compound  space group  case  functional  E$_{form}$ [eV]
Sr14Ni7O27  Immm  neutral O vacancy, O-rich  DFT-r2SCAN  0.35
Sr4Ag3As4  P63/mmc  neutral Sr vacancy, Sr-rich  DFT-r2SCAN  4.40
tin molybdenum oxide (SnMo$_2$O$_8$)  P$\bar{3}$m1  neutral O-site vacancy, O-rich growth conditions  DFT-r2SCAN  4.13
Mg4ThN4  I4/m  neutral N vacancy, N-rich  DFT-r2SCAN  2.49
stannite-type Ag$_2$ZnSnS$_4$  -  neutral Zn-site vacancy, Zn-rich growth conditions  DFT-r2SCAN  3.24
yttrium aluminum carbide (Y$_3$AlC$_3$)  Pnma  neutral Al-site vacancy, Al-rich growth conditions  DFT-r2SCAN  4.05
B9 C3 N8  R$\bar{3}$m  neutral N-site vacancy, N-rich growth conditions  DFT-r2SCAN  6.42
BiAsS4  P4/n  neutral S vacancy, S-rich  HSE06+D3  0.09
copper molybdenum telluride (Cu$_2$MoTe$_4$)  I$\bar{4}$3m  neutral Cu-site vacancy, Cu-rich growth conditions  DFT-r2SCAN  1.16
Ni3VW2O12  P2/c  neutral O vacancy, O-rich  DFT-r2SCAN  0.84
silver molybdenum oxide (AgMoO$_3$)  R$\bar{3}$c  neutral O-site vacancy, O-rich growth conditions  DFT-r2SCAN  4.26
CaPb2MgO6  R3  neutral Pb vacancy, Pb-rich  DFT-r2SCAN  6.27
FePt$_2$ intermetallic  I4/mmm  neutral Fe-site vacancy, Fe-rich growth conditions  DFT-r2SCAN  1.71
L10 MnPt  -  neutral Mn-site vacancy, Mn-rich growth conditions  DFT-r2SCAN  2.05
B-type Gd$_2$Si$_2$O$_7$  -  neutral Si-site vacancy, Si-rich growth conditions  DFT-r2SCAN  12.31
H1 K1 Te1 Zn1  P6$_3$mc  neutral Zn-site vacancy, Zn-rich growth conditions  r²SCAN+rVV10  1.61